At the ωB97M-V//ωB97X-D3(BJ) level, the gas-phase abstraction Ru(CH3)Cp(CO)2 + Cl → Ru(CH2)Cp(CO)2 + HCl (remark: this method missed its lab check on transition metals' reaction enthalpies) shows a heat of reaction ΔH at 298 K of -15.3 kJ/mol, a ΔG of reaction at 100 °C and 1 bar of -29.5 kJ/mol, a ΔG of reaction at 200 °C and 1 bar of -33.5 kJ/mol, a ΔG of reaction at 300 °C and 1 bar of -37.5 kJ/mol and a ΔG of reaction at 400 °C and 1 bar of -41.6 kJ/mol. At the r2SCAN + T-matrix level, an interstitial Ni atom (Niᵢ) in monoclinic hafnia in P2₁/c, monoclinic (charge state +2) (remark: not checked against measurements; the defect's scattering is probably a little low; a charged defect's resonance can depend on the cell's size; the host's anharmonic force constants fit less well than usual) shows a lowest resonant phonon-scattering frequency, sharp or broad, from the scattering phase shifts of 4.7 THz. At the harmonic transition-state theory on r2SCAN+rVV10//rev-vdW-DF2 level, the reaction HCl* → Cl* + H* on Si-terminated Mo₃Si(110) precovered with 8.9 C per nm² (cell cross-section 1.35 nm^2) (remark: the same calculation in rev-vdW-DF2 missed its lab check on clean surfaces' barriers; the surface itself rearranges; may include a further rebuilding of the surface) shows a log10 k_f(200 °C) in s⁻¹ of 11.1, a log10 k_f(300 °C) in s⁻¹ of 11.3, a log10 k_f(400 °C) in s⁻¹ of 11.4 and a lg(k_rev/s⁻¹) at 300 °C, site-normalised, unit coverages of -3.6. At the PBEsol level, a single Si adatom on Pd(111) (remark: the same calculation in r2SCAN+rVV10 missed its lab check on barriers) shows a surface migration energy by the hopping mechanism, easiest direction of 0.253 eV. According to RPBE//rev-vdW-DF2, CH₃CN adsorbed on (110)-oriented, Al/Co-terminated CoAl after predeposition of 14.3 Al atoms per nm² (cell cross-section 0.91 nm^2) (remark: the same calculation in rev-vdW-DF2 missed its lab check on clean surfaces) has an adsorption energy ΔE_ads (exothermic negative) of -0.54 eV and an E_ads − E_ads(clean surface), positive if weaker of 0.63 eV. At the rev-vdW-DF2 level, atomic H adsorbed on Si-terminated NiSi₂(111) precovered with 13.0 Si per nm² (cell cross-section 1.15 nm^2) shows a minimum adsorbate–surface H–Si distance of 1.50 Å. At the rev-vdW-DF2//r2SCAN+rVV10 level, the ligand transfer F* + CH3COCl → Cl* + CH3COF, which hands Cl to a top Zr atom (originally bonded to 6 F) on β-ZrF₄(100) surface (1.54 nm^2 surface supercell) (remark: r2SCAN+rVV10 missed its lab check on barriers; a higher saddle may lie on the way; a lower path may exist) shows an energy barrier from the adsorbed state of 0.96 eV, a transition state energy with respect to the separated reactants of -0.07 eV, a reverse barrier height referenced to the adsorbed products of 0.09 eV and an E_a,overall (largest rise from any state to a later one, incl. desorption) of 1.20 eV. According to optB88-vdW//rev-vdW-DF2, NO adsorbed on Ru(0001) precovered with 1.9 (MeCp) per nm² (1.59 nm² cell) (remark: the same calculation in rev-vdW-DF2 missed its lab check on clean surfaces) has an adsorption energy ΔE_ads (exothermic negative) of -2.97 eV.